DFT results

- monoclinic ZrO2 in P21/c, interstitial C, charge +3, spin 1/2, about C1 symmetry: r2SCAN on HSE06 geometries (remark: this charge is never the stable one) net spin on all the C atoms 0.59 electrons, net spin on all the O atoms 0.35 electrons, net spin on all the Zr atoms 0.06 electrons